Simulation summary

Zr on the C site (Zr_C) in 4H-silicon carbide [P6₃mc] (Zr_C(k) center in the 4H lattice, off-site geometry, q = +1, 1 unpaired electron, ignoring phonon scattering by electrons and holes, average over x, y and z) was studied in PBEsol (partly with r²SCAN force constants) + T-matrix and Boltzmann transport (remark: the same calculation in r2SCAN missed its lab check on dopants that give free carriers; the defect's scattering is probably a little low; leaves out scattering by the defect's spin or reorientation; from a small supercell, whose images affect the defect strongly), where its threshold defect concentration (lowering the lattice thermal conductivity at 300 K by 10%) equals 1.1e+18 cm⁻³ and its threshold defect concentration (lowering the lattice thermal conductivity at 300 K by 50%) equals 2.2e+19 cm⁻³.
Te on As's site in zinc-blende InAs [F-43m] (charge +1, no free-carrier scattering) was studied in r²SCAN + T-matrix and Boltzmann transport (remark: this method missed its lab check on dopants that give free carriers; the defect's scattering is probably a little low; the host's gap nearly or wholly closes in this functional), where its threshold defect concentration (lowering the lattice thermal conductivity at 300 K by 10%) equals 2.1e+19 cm⁻³ and its threshold defect concentration (lowering the lattice thermal conductivity at 300 K by 50%) equals 4.4e+20 cm⁻³.
Within r²SCAN + T-matrix and Boltzmann transport, Cu at an interstitial site (Cuᵢ) in zinc-blende gallium(III) arsenide (q = +1, without phonon-carrier scattering) (remark: this method missed its lab check on dopants that give free carriers; the defect's scattering is probably a little low; rough, as an atom is too loosely held to be harmonic) is found to have a threshold defect concentration (lowering the lattice thermal conductivity at 300 K by 10%) of 1.4e+19 cm⁻³ and a threshold defect concentration (lowering the lattice thermal conductivity at 300 K by 50%) of 2.1e+20 cm⁻³.
N on the O site (N_O) in rock-salt magnesia (defect charge +1, spin moment 2 μB, phonon-electron scattering not included) was studied in PBEsol (partly with r²SCAN force constants) + T-matrix and Boltzmann transport (remark: the same calculation in r2SCAN missed its lab check on dopants that give free carriers; the defect's scattering is probably a little low; leaves out scattering by the defect's spin or reorientation; sensitive to a small gap between the defect's levels), where its threshold defect concentration (lowering the lattice thermal conductivity at 300 K by 10%) equals 1.8e+19 cm⁻³ and its threshold defect concentration (lowering the lattice thermal conductivity at 300 K by 50%) equals 2.4e+20 cm⁻³.
Zr on Ga's site in wurtzite GaN [P63mc] (charge +1, no free-carrier scattering, averaged over directions) was studied in PBEsol (partly with r²SCAN force constants) + T-matrix and Boltzmann transport (remark: the same calculation in r2SCAN missed its lab check on dopants that give free carriers; the defect's scattering is probably a little low; from a small supercell, whose images affect the defect strongly), where its threshold defect concentration (lowering the lattice thermal conductivity at 300 K by 10%) equals 1.6e+19 cm⁻³ and its threshold defect concentration (lowering the lattice thermal conductivity at 300 K by 50%) equals 2.1e+20 cm⁻³.
C on Ga's site in zinc-blende GaP [F-43m] (charge +1, no free-carrier scattering) was studied in PBEsol (partly with r²SCAN force constants) + T-matrix and Boltzmann transport (remark: the same calculation in r2SCAN missed its lab check on dopants that give free carriers; the defect's scattering is probably a little low), where its threshold defect concentration (lowering the lattice thermal conductivity at 300 K by 10%) equals 9.4e+18 cm⁻³ and its threshold defect concentration (lowering the lattice thermal conductivity at 300 K by 50%) equals 1.3e+20 cm⁻³.
Within HSE06 (partly with r²SCAN force constants) + T-matrix and Boltzmann transport, As on the Zr site (As_Zr) in monoclinic zirconium dioxide (q = -1, w/o free-carrier scattering, directional avg.) (remark: the same calculation in r2SCAN missed its lab check on dopants that give free carriers; the defect's scattering is probably a little low; the host's anharmonic force constants fit less well than usual) is found to have a threshold defect concentration (lowering the lattice thermal conductivity at 300 K by 10%) of 1.2e+20 cm⁻³.
Within HSE06 (partly with r²SCAN force constants) + T-matrix and Boltzmann transport, the oxygen monovacancy (V_O) in β-gallium(III) oxide [C2/m] (O site with CN = 3 (two neighbors are tetrahedral Ga), charge state +2, carrier scattering omitted, direction-averaged) (remark: the same calculation in r2SCAN missed its lab check on dopants that give free carriers; the defect's scattering is probably a little low; a lower structure may have been missed; this charge state may not be the stable one) is found to have a threshold defect concentration (lowering the lattice thermal conductivity at 300 K by 10%) of 2.7e+19 cm⁻³ and a threshold defect concentration (lowering the lattice thermal conductivity at 300 K by 50%) of 4.9e+20 cm⁻³.